Calculations on Mg2Hg2TeSe3 (space group Pm) with DFT (PBEsol) yield a polycrystalline shear wave velocity of 1.542 km s⁻¹ and a θ_D^el of 168.0 K.
Calculations on Rb2RuCl5Br (space group I4mm) with DFT (PBEsol) yield a polycrystalline shear wave velocity of 1.397 km s⁻¹ and a θ_D^el of 154.4 K.
Calculations on Sc2BiSbO8 (space group Immm) with DFT (r2SCAN) yield a polycrystalline shear wave velocity of 3.779 km s⁻¹ and a θ_D^el of 542.9 K.
With PET-OMat-S (machine-learned potential), we obtain for Hf3ZrTa4Nb4 (space group Cm) a polycrystalline shear wave velocity of 1.776 km s⁻¹ and a θ_D^el of 221.4 K.
With MACE-MPA-0 (machine-learned potential), we obtain for CsRbIn2Br4 (space group C2) (remark: doubtful: it relaxed to a cell whose proportions differ from the given one's by over 8%) a polycrystalline shear wave velocity of 1.003 km s⁻¹ and a θ_D^el of 94.19 K.
Calculations on MgYCoCu3 (space group R3m) with SevenNet-l3i5 (machine-learned potential) yield a polycrystalline shear wave velocity of 2.518 km s⁻¹ and a θ_D^el of 338.8 K.
With PET-OMAD-S (machine-learned potential), we obtain for Ba6Se3S2 (space group C2) a polycrystalline shear wave velocity of 2.107 km s⁻¹ and a θ_D^el of 210.3 K.
Calculations on Ba2Mg2PbGe (space group Imma) with PET-OMAD-S (machine-learned potential) yield a polycrystalline shear wave velocity of 1.872 km s⁻¹ and a θ_D^el of 197.5 K.
With DFT (PBEsol), we obtain for FeCo5Ni2 (space group I4/mmm) a polycrystalline shear wave velocity of 3.418 km s⁻¹ and a θ_D^el of 518.8 K.
Calculations on Zr4Ta2SiC4 (space group C2/m) with MACE-MPA-0 (machine-learned potential) yield a polycrystalline shear wave velocity of 3.483 km s⁻¹ and a θ_D^el of 473.8 K.
Calculations on YScTi2V2Ir4 (space group C222) with DFT (r2SCAN) yield a polycrystalline shear wave velocity of 2.181 km s⁻¹ and a θ_D^el of 278.7 K.
Calculations on HfTiZr6Pd4 (space group I4mm) with hybrid DFT (HSE06) yield a polycrystalline shear wave velocity of 2.513 km s⁻¹ and a θ_D^el of 311.6 K.